DFT results

| compound | system | method | remark | result |
|---|---|---|---|---|
| shorted MFM stack of RuAl(110)/o-Hf0.5Zr0.5O2(001) (Pca21)/RuAl(110) | 8 cation planes thick, ordered alloy, CsCl-type RuAl strained to fit the film, abrupt single-domain model, polarization counted from cubic fluorite, with 1/2 O removed and 1/2 F added for each outermost cation at its top interface, at the bottom electrode | PBEsol on r²SCAN+rVV10 geometries | the same calculation in r2SCAN+rVV10 missed its lab check; includes any change in the interface's bonding | switching-induced shift of the electron injection barrier (P away from minus toward the electrode) -0.02 eV |
| a shorted capacitor of polar (Pca21) Hf0.5Zr0.5O2 (001) between Si-ended CoSi2(001) electrodes | 8 cation planes thick, ordered alloy, fluorite-type CoSi2 strained to fit the film, abrupt single-domain model, polarization counted from cubic fluorite, with 1/2 N added for each outermost cation at its top interface, at the top electrode | RPBE on r²SCAN+rVV10 geometries | the same calculation in r2SCAN+rVV10 missed its lab check; the electrode is strained by up to 5.1%; includes any change in the interface's bonding | switching-induced shift of the electron injection barrier (P away from minus toward the electrode) 0.19 eV |
| short-circuited Mo(110)/Pca2_1-ZrO2(001)/Mo(110) heterostructure | 8 cation planes thick, bcc Mo strained to fit the film, abrupt single-domain model, polarization counted from cubic fluorite, with 1/2 O added and 1/2 H added for each outermost cation at its top interface, at the top electrode | PBEsol on r²SCAN+rVV10 geometries | the same calculation in r2SCAN+rVV10 missed its lab check; includes any change in the interface's bonding | switching-induced shift of the electron injection barrier (P away from minus toward the electrode) -0.10 eV |
| ferroelectric Pca2_1 HfO2(001) film sandwiched between Ti-terminated TiN(111) electrodes under short-circuit conditions | 8 cation planes thick, rock-salt TiN strained to fit the film, abrupt single-domain model, polarization counted from cubic fluorite, with 1 O removed for each outermost cation at its top interface, at the top electrode | LDA on r²SCAN+rVV10 geometries | the same calculation in r2SCAN+rVV10 missed its lab check; electrons in the film probably pin an interface's barrier; includes any change in the interface's bonding | switching-induced shift of the electron injection barrier (P away from minus toward the electrode) 0.74 eV |
| short-circuited Au/PbZr0.5Ti0.5O3/Au heterostructure (tetragonal P4mm film, all layers (001)-oriented) | 16 cation planes thick, ending in (Zr,Ti)O2 below and PbO above, ordered alloy, fcc Au strained to fit the film, abrupt single-domain model, at the top electrode | LDA on r²SCAN+rVV10 geometries | the same calculation in r2SCAN+rVV10 missed its lab check; sensitive to the k-mesh; includes any change in the interface's bonding | switching-induced shift of the electron injection barrier (P away from minus toward the electrode) 1.34 eV |
| ferroelectric orthorhombic (Pca2_1) Hf0.5Zr0.5O2(001) sandwiched between short-circuited Ta(001) electrodes | single-domain ordered-alloy slab with 8 cation planes, bcc tantalum strained to fit it, atomically abrupt interfaces, polarization measured from the cubic fluorite structure | PBEsol on r²SCAN+rVV10 geometries | the same calculation in r2SCAN+rVV10 missed its lab check; includes any change in the interface's bonding | switching-induced shift of the electron injection barrier (P away from minus toward the electrode) 0.27 eV |
| ferroelectric Pca2_1 ZrO2(001) film sandwiched between C-terminated TaC(111) electrodes under short-circuit conditions | tFE = 8 cation layers, B1-TaC strained to the FE lattice, abrupt monodomain model, P vs. cubic fluorite | LDA on r²SCAN+rVV10 geometries | the same calculation in r2SCAN+rVV10 missed its lab check; an electrode reconstructed; includes any change in the interface's bonding | switching-induced shift of the electron injection barrier (P away from minus toward the electrode) -0.35 eV |
| a shorted capacitor of polar (Pca21) Hf0.5Zr0.5O2 (001) between Mo(110) electrodes | 8 cation planes thick, ordered alloy, bcc Mo strained to fit the film, abrupt single-domain model, polarization counted from cubic fluorite, with Ti in place of the metal of the electrode's first plane at its top interface, at the bottom electrode | r²SCAN+rVV10 | this method missed its lab check; a band edge is near the Fermi level in r2SCAN+rVV10, so carriers may spill into the film; electrons in the film probably pin an interface's barrier; includes any change in the interface's bonding | switching-induced shift of the electron injection barrier (P away from minus toward the electrode) -0.17 eV |
| a shorted capacitor of polar (Pca21) Hf0.5Zr0.5O2 (111) between Ru(0001) electrodes | 6 cation planes thick, ordered alloy, hcp Ru strained to fit the film, abrupt single-domain model, polarization counted from cubic fluorite, with Ta in place of the metal of the electrode's first plane at its top interface, at the top electrode | PBEsol on r²SCAN+rVV10 geometries | the same calculation in r2SCAN+rVV10 missed its lab check; an electrode reconstructed; includes any change in the interface's bonding | switching-induced shift of the electron injection barrier (P away from minus toward the electrode) 0.03 eV |
| short-circuited W(110)/Pca2_1-Hf0.5Zr0.5O2(001)/W(110) heterostructure | 8 cation planes thick, ordered alloy, bcc W strained to fit the film, abrupt single-domain model, polarization counted from cubic fluorite, with Ta in place of the metal of the electrode's first plane at its top interface, at the bottom electrode | LDA on r²SCAN+rVV10 geometries | the same calculation in r2SCAN+rVV10 missed its lab check; includes any change in the interface's bonding | switching-induced shift of the electron injection barrier (P away from minus toward the electrode) -0.48 eV |
| ferroelectric Pca2_1 Hf0.5Zr0.5O2(001) film sandwiched between N-terminated TiN(111) electrodes under short-circuit conditions | 8 cation planes thick, ordered alloy, rock-salt TiN strained to fit the film, abrupt single-domain model, polarization counted from cubic fluorite, with 1/2 O removed for each outermost cation at its top interface, at the top electrode | r²SCAN+rVV10 | this method missed its lab check; an electrode reconstructed; includes any change in the interface's bonding | switching-induced shift of the electron injection barrier (P away from minus toward the electrode) -0.22 eV; effective screening length λ -0.014 Å |
| a shorted capacitor of wurtzite Al0.67Sc0.33N (0001) between Mo(110) electrodes | 8 cation planes thick, ordered alloy with zigzag chains of the rarer cation, bcc Mo strained to fit the film, abrupt single-domain model, with Al in place of the metal of the electrode's first plane at its top interface, at the bottom electrode | TASK on r²SCAN+rVV10 geometries | the same calculation in r2SCAN+rVV10 missed its lab check; an electrode reconstructed; includes any change in the interface's bonding | switching-induced shift of the electron injection barrier (P away from minus toward the electrode) -0.44 eV |
| shorted MFM stack of CoAl(110)/o-ZrO2(001) (Pca21)/CoAl(110) | single-domain film of 8 cation layers, sharp interfaces, CoAl (CsCl structure) strained to the film lattice, P relative to cubic fluorite | r²SCAN+rVV10 | this method missed its lab check; the electrode is strained by up to 6.5%; sensitive to spin; includes any change in the interface's bonding | switching-induced shift of the electron injection barrier (P away from minus toward the electrode) -1.12 eV; effective screening length λ -0.072 Å |
| short-circuited TiN(111)/Al0.67Sc0.33N(0001)/TiN(111) capacitor with a wurtzite film and Ti-terminated electrodes | 8 cation planes thick, ordered alloy with zigzag chains of the rarer cation, rock-salt TiN strained to fit the film, abrupt single-domain model, with W in place of the metal of the electrode's first plane at its top interface, at the top electrode | TASK on r²SCAN+rVV10 geometries | the same calculation in r2SCAN+rVV10 missed its lab check; the electrode is strained by up to 5.6%; an electrode reconstructed; includes any change in the interface's bonding | switching-induced shift of the electron injection barrier (P away from minus toward the electrode) -0.79 eV |
| tetragonal P4mm PbTiO3(001) slab between two Ru-terminated RuAl(001) contacts held at the same potential | 16 cation planes thick, ending in TiO2 below and PbO above, CsCl-type RuAl strained to fit the film, abrupt single-domain model, at the bottom electrode | spin-polarized r²SCAN+rVV10 on geometries relaxed without spin | the same calculation in r2SCAN+rVV10 missed its lab check; the electrode is strained by up to 8.0%; carriers spilled into the film in r2SCAN+rVV10, so barriers and fields reflect a pinned band edge, not the interface; includes any change in the interface's bonding | switching-induced shift of the electron injection barrier (P away from minus toward the electrode) 1.03 eV |
| a shorted capacitor of polar (Pca21) Hf0.5Zr0.5O2 (001) between Mo-ended MoN(0001) electrodes | 8 cation planes thick, ordered alloy, NiAs-type MoN strained to fit the film, abrupt single-domain model, polarization counted from cubic fluorite | PBEsol with a finer k-mesh on r²SCAN+rVV10 geometries | the same calculation in r2SCAN+rVV10 missed its lab check; the electrode is strained by up to 8.1%; includes any change in the interface's bonding | switching-induced shift of the electron injection barrier (P away from minus toward the electrode) -0.89 eV |
| short-circuited TiC(111)/ZnO(0001)/TiC(111) capacitor with a wurtzite film and C-terminated electrodes | film: 8 cation layers, single domain, electrodes: cubic (B1) TiC strained to film, interfaces: abrupt | RPBE on r²SCAN+rVV10 geometries | the same calculation in r2SCAN+rVV10 missed its lab check; the electrode is strained by up to 5.7%; an electrode reconstructed; sensitive to the k-mesh; a band edge is near the Fermi level in r2SCAN+rVV10, so carriers may spill into the film; includes any change in the interface's bonding | switching-induced shift of the electron injection barrier (P away from minus toward the electrode) -0.82 eV |
| a shorted capacitor of wurtzite Al0.67Sc0.33N (0001) on Pt(111) and under Hf-ended HfN(111) | 8 cation planes thick, ordered alloy with zigzag chains of the rarer cation, fcc Pt and rock-salt HfN strained to fit the film, abrupt single-domain model, at the top electrode | r²SCAN+rVV10 | this method missed its lab check; includes any change in the interface's bonding | switching-induced shift of the electron injection barrier (P away from minus toward the electrode) 0.57 eV; effective screening length λ 0.024 Å |
| a shorted capacitor of polar (Pca21) ZrO2 (111) between Cr(111) electrodes | 6 cation planes thick, bcc Cr strained to fit the film, abrupt single-domain model, polarization counted from cubic fluorite | PBEsol with a finer k-mesh on r²SCAN+rVV10 geometries | the same calculation in r2SCAN+rVV10 missed its lab check; the electrode is strained by up to 6.5%; an electrode reconstructed; sensitive to spin; includes any change in the interface's bonding | switching-induced shift of the electron injection barrier (P away from minus toward the electrode) -0.32 eV |
| ferroelectric Pca2_1 HfO2(001) film sandwiched between Ta-terminated TaC(111) electrodes under short-circuit conditions | tFE = 8 cation layers, B1-TaC strained to the FE lattice, abrupt monodomain model, P vs. cubic fluorite | TASK on r²SCAN+rVV10 geometries | the same calculation in r2SCAN+rVV10 missed its lab check; includes any change in the interface's bonding | switching-induced shift of the electron injection barrier (P away from minus toward the electrode) -0.85 eV |
| a shorted capacitor of polar (Pca21) ZrO2 (001) on Ti-ended TiN(111) and under Mo(110) | 8 cation planes thick, rock-salt TiN and bcc Mo strained to fit the film, abrupt single-domain model, polarization counted from cubic fluorite, at the top electrode | PBEsol on r²SCAN+rVV10 geometries | the same calculation in r2SCAN+rVV10 missed its lab check; a band edge is near the Fermi level in r2SCAN+rVV10, so carriers may spill into the film; electrons in the film probably pin an interface's barrier; includes any change in the interface's bonding | switching-induced shift of the electron injection barrier (P away from minus toward the electrode) -0.17 eV |
| ferroelectric Pca2_1 Hf0.5Zr0.5O2(001) film sandwiched between Ta-terminated TaN(111) electrodes under short-circuit conditions | 8 cation planes thick, ordered alloy, rock-salt TaN strained to fit the film, abrupt single-domain model, polarization counted from cubic fluorite, with 1/2 O added and 1/2 H added for each outermost cation at its top interface, at the bottom electrode | spin-polarized r²SCAN+rVV10 on geometries relaxed without spin | the same calculation in r2SCAN+rVV10 missed its lab check; an electrode reconstructed; includes any change in the interface's bonding | switching-induced shift of the electron injection barrier (P away from minus toward the electrode) -0.81 eV |
| ferroelectric Pca2_1 HfO2(001) film sandwiched between N-terminated TaN(111) electrodes under short-circuit conditions | tFE = 8 cation layers, B1-TaN strained to the FE lattice, abrupt monodomain model, P vs. cubic fluorite | r²SCAN+rVV10 | this method missed its lab check; an electrode reconstructed; includes any change in the interface's bonding | switching-induced shift of the electron injection barrier (P away from minus toward the electrode) -2.02 eV; effective screening length λ -0.114 Å |
| a shorted capacitor of wurtzite Zn0.67Mg0.33O (0001) between Hf-ended HfN(111) electrodes | 8 cation planes thick, ordered alloy with zigzag chains of the rarer cation, rock-salt HfN strained to fit the film, single domain | PBEsol with a finer k-mesh on r²SCAN+rVV10 geometries | the same calculation in r2SCAN+rVV10 missed its lab check; an interface reacted; carriers spilled into the film in r2SCAN+rVV10, so barriers and fields reflect a pinned band edge, not the interface; includes any change in the interface's bonding | switching-induced shift of the electron injection barrier (P away from minus toward the electrode) 0.73 eV |